Calculated properties

With r²SCAN+rVV10, we obtain for Al1 Cl6 Fr2 Na1 (Fm-3m, no. 225) a computed widest gap near the Fermi level of 4.797 eV and a computed gap between filled and empty levels of 4.797 eV.
With LDA, we obtain for the point defect Nb_i[0] in C2 Nb1 Ta1 (P31m, no. 157) (36-atom host supercell) a density of states within about 0.4 eV of the Fermi level of 0.478 states/eV per atom.